First-principles data

| formula | symmetry | system | theory | remark | result |
|---|---|---|---|---|---|
| cyclo[CH2CH2CH2CHCH2CH2CHCH]* → cod* + H* on Rh(100) | - | cod: 1,5-cyclooctadiene | harmonic transition-state theory on rev-vdW-DF2 | this method missed its lab check on barriers | base-10 logarithm of the forward reaction rate constant in s⁻¹ at 200 °C 9.4; base-10 logarithm of the forward reaction rate constant in s⁻¹ at 300 °C 10.1; base-10 logarithm of the forward reaction rate constant in s⁻¹ at 400 °C 10.6; common logarithm of the rate constant of the back reaction in s⁻¹ per site, at 300 °C and unit coverages 6.0 |
| Co on Ru(0001)-supported pseudomorphic bilayer Ni (one adatom) | - | - | r2SCAN+rVV10 | not checked against measurements; the search for paths was incomplete; a lower route may have been missed; a lower site may have been missed; it may sink or react before it hops; it's partly embedded in the top layer; the added element's arrangement is assumed | E_a for hopping along the fast-diffusion direction 0.289 eV; adatom–substrate atom exchange barrier 0.231 eV |
| (-111) surface of monoclinic HfO2, originally clean, then dosed with 3.1 HF per nm² | - | recoil ejection of HfF from the surface, single trajectory, recoil energy 25.49 eV, whole HfF group kicked along the outward surface normal, 5 Hf–O bonds to the surface, group's Hf atom 2.23 Å below the topmost atom, 1.31 nm² cell, 0 K | r2SCAN molecular dynamics | - | ΔE_pot(t = 97.3 fs) 13.35 eV; ΔE_pot(t = 119.8 fs) 13.65 eV; ΔE_pot(t = 143.8 fs) 14.42 eV; ΔE_pot(t = 172.3 fs) 15.47 eV; ΔE_pot(t = 202.3 fs) 17.03 eV; ΔE_pot(t = 239.8 fs) 16.47 eV |
| monoclinic ZrO2 | - | substitutional hydrogen on the oxygen site (HO), three-coordinate oxygen site, charge state -1, defect density 1 × 10^20 cm^-3, at 300 K, within the RTA, without electron-phonon scattering | PBEsol (partly with r2SCAN force constants) + T-matrix and Boltzmann transport | the same calculation in r2SCAN missed its lab check on dopants that give free carriers; the defect's scattering is probably a little low; the change in the bonds probably reaches beyond the atoms calculated; the host's anharmonic force constants fit less well than usual; rough, as an atom is too loosely held to be harmonic; sensitive to a small gap between the defect's levels | phonon frequency at 50% cumulative lattice thermal conductivity 2.6 THz; phonon MFP Λ at κ_cum/κ_L = 50% 24 nm |
| indium zinc oxide (amorphous, 1 In per 1 Zn) | - | O atom (neighbours Zn at 1.95 Å (which has 4 O), In at 2.10 Å (6 O), In at 2.12 Å (6 O), Zn at 2.34 Å (5 O)), pristine structure from quench run 5 | LAK ΔSCF on r2SCAN geometries | not checked against measurements; a learned potential made the glass | O 1s core-level binding energy shift relative to the O average in the defect-free film -0.08 eV |
| adsorbate-free Ir(111) | - | band of the antisymmetric Si-C stretch of CH3 bonded to Si (mixed with the rock of CH3 bonded to Si; 2 modes per cell) at the reacting site after the step SiHMe3 → SiMe3* + H*, simulation cell of 1.0 nm² | PBEsol | the product may have lower forms | average bond length for the stretching mode 1.883 Å |
| SiH2I2* → SiHI2* + H* on Co/Si-terminated CoSi(100) with 1.9 EtCp/nm² preadsorbed | - | A = 1.56 nm² | harmonic transition-state theory on optB88-vdW//rev-vdW-DF2 | the same calculation in rev-vdW-DF2 missed its lab check on clean surfaces' barriers | common logarithm of the rate constant of the back reaction in s⁻¹ per site, at 300 °C and unit coverages 9.9; common logarithm of the reaction probability per surface collision from the gas phase at 300 °C, layer blocking not included 0.0 |
| α-AlF3 (01-12) surface with one additional AlF3 unit on it | - | ligand transfer F* + SOCl2 → Cl* + SOFCl, which hands Cl to the added Al atom (originally bonded to 5 F), cell area 1.92 nm² | transition-state theory on rev-vdW-DF2//r2SCAN+rVV10 | r2SCAN+rVV10 missed its lab check on barriers; a lower path may exist; the barrier may be largely the molecule's release from another site | log10 of the rate per vacant site in s⁻¹ for barrier crossing from the gas phase, 1 Torr and 250 °C -12.1; log10 of the rate per vacant site in s⁻¹ for barrier crossing from the gas phase, 1 Torr and 350 °C -10.0; base-10 logarithm of the forward rate constant in s⁻¹ at 150 °C, with the adsorbed state as the initial state -16.5; base-10 logarithm of the forward rate constant in s⁻¹ at 250 °C, with the adsorbed state as the initial state -10.8; base-10 logarithm of the forward rate constant in s⁻¹ at 350 °C, with the adsorbed state as the initial state -6.9 |
| amorphous Ta2O5 with 4.7 OH groups/nm² | - | Al atom (in C3H8AlO2; bonded to 2 O, and to 2 O of the surface) of the adsorbed product of the step O-AlMe(OiPr)* + H2O → O-Al(OH)(OiPr)* + CH4 (earlier: AlMe2(OiPr) monomer binds at O-H and loses Me as CH4), adsorbate coverage of 0.79 per nm² | PBEsol ΔSCF on r2SCAN+rVV10 geometries | not checked against measurements; one small patch, and a learned potential made the glass; the surface is metastable, as it has a lower form; the product may have lower forms | Al 2p3/2 BE shift from Al coordinated to O and 2 C in dimethylaluminum isopropoxide (DMAI) vapor -1.00 eV |
| MgO | Fm-3m | Re on Mg's site, net spin 1 μB at charge 0 and 0 μB at charge -1 | HSE06 | such values missed their lab check | energy released on relaxing charge state 0 from the equilibrium geometry of charge state -1 to its own 1.18 eV; Huang–Rhys factor for lattice relaxation after the charge-state change -1 → 0, evaluated in charge state 0 15; effective phonon energy ħΩ in charge state 0, along the 0/-1 configuration coordinate 73 meV; energy released on relaxing charge state -1 from the equilibrium geometry of charge state 0 to its own 1.20 eV; Huang–Rhys factor for lattice relaxation after the charge-state change 0 → -1, evaluated in charge state -1 16; effective phonon energy ħΩ in charge state -1, along the 0/-1 configuration coordinate 71 meV |
| reaction Ni(dmap)2(g) + 2/3 Si3H8(g) → NiSi2(s) + Hdmap(g) + CH3N(CH3)CH2C(CH3)O(g) + 8/3 H2(g) | - | Hdmap: 1-dimethylamino-2-propanol, dmap: 1-dimethylamino-2-propoxide | ωB97M-V with measured sublimation enthalpies and rev-vdW-DF2's formation energy of the solid | this method missed its lab check | ΔH_rxn(298 K) -1.66 eV |
| GaN | - | complex formed by substitutional manganese on the gallium site and substitutional lithium on the gallium site (MnGa–LiGa), charge state 0, Cs symmetry | HSE06 at r2SCAN's lattice | - | interatomic distance d_Li–N from the defect Li, averaged over 3 adjacent N atoms 1.997 Å |